First-principles data

compound; space group; system; method; remark; smallest-magnitude principal value of the ¹¹B hyperfine tensor [MHz]; ¹¹B principal hyperfine component A2 (intermediate in magnitude) [MHz]; largest-magnitude principal value of the ¹¹B hyperfine tensor [MHz]; core contribution to A_iso(¹¹B) [MHz]
cubic BN; -; native boron interstitial (B_i), charge 0, spin 1/2, about C2v symmetry, nucleus: B with 4 N at 1.43 to 1.60 Å, 1.43 Å from the atom with the most spin, mean of 2 alike; DFT-HSE06; in a test radical the isotropic part was over 25% off the all-electron value; -8.04; -14.7; -15.9; 1.85
4H-SiC; P6_3mc; boron-hydrogen pair (B_C–H_i), 4H polytype, charge -1, spin 1/2, on the quasi-cubic site of C, about Cs symmetry, nucleus: B with 1 H at 1.31 Å and 4 Si at 1.93 to 1.99 Å, part of the defect, 1.31 Å from the atom with the most spin; DFT-HSE06; "this charge is never the stable one; rough, as it's sensitive to the k-mesh; in a test radical the isotropic part was over 25% off the all-electron value"; 17.3; 20.1; 27.6; -2.05
zinc-blende SiGe; F-43m; interstitial B, an ordered alloy, charge 0, spin 1/2, about Cs symmetry, nucleus: B with 2 Si at 1.95 to 1.96 Å and 1 Ge at 1.98 Å, part of the defect, 1.98 Å from the atom with the most spin; DFT-HSE06; "this charge is never the stable one; rough, as it's sensitive to the k-mesh; in a test radical the isotropic part was over 25% off the all-electron value"; -0.74; -1.65; 3.61; -0.86
Ge; -; boron-vacancy complex (B_Ge–V_Ge), at the measured lattice, charge 0, spin 1/2, about Cs symmetry, nucleus: B with 3 Ge at 2.08 Å, part of the defect, 4.39 Å from the atom with the most spin; DFT-HSE06; "sensitive to the k-mesh; in a test radical the isotropic part was over 25% off the all-electron value"; 1.23; 1.24; 2.00; 0.01
alpha-quartz SiO2; P3221; As on Si's site next to B on Si's site, charge +1, spin 1/2, about C1 symmetry, nucleus: B with 4 O at 1.38 to 1.51 Å, part of the defect, 1.49 Å from the atom with the most spin; DFT-HSE06; "HSE06, which gave the structure, may spread the hole too far; in a test radical the isotropic part was over 25% off the all-electron value"; -17.0; -18.8; -25.6; 1.89
Si; -; boron-carbon pair (B_Si–C_i), charge 0, spin 1/2, about C2v symmetry, nucleus: B with 1 C at 1.47 Å and 2 Si at 2.04 Å, part of the defect, 1.47 Å from the atom with the most spin; DFT-HSE06; in a test radical the isotropic part was over 25% off the all-electron value; -26.7; -29.7; -33.4; 1.77
Si2N2O; Cmc2_1; boron-hydrogen pair (B_Si–H_i), charge -1, spin 1/2, about C1 symmetry, nucleus: B with 1 O at 1.48 Å and 3 N at 1.59 to 1.61 Å, part of the defect, 2.97 Å from the atom with the most spin; DFT-HSE06; "this charge is never the stable one; in a test radical the isotropic part was over 25% off the all-electron value"; -1.06; 1.30; -1.47; 0.03
beta-Si3N4; -; boron-oxygen pair (B_Si–O_N), charge -1, spin 1/2, on the N site with 3 Si at a mean 1.74 Å, about C1 symmetry, nucleus: B with 3 N at 1.52 to 1.55 Å and 1 Si at 2.27 Å, part of the defect and with the most spin; DFT-HSE06; "this charge is never the stable one; in a test radical the isotropic part was over 25% off the all-electron value"; 41.1; 41.4; 152; -52.8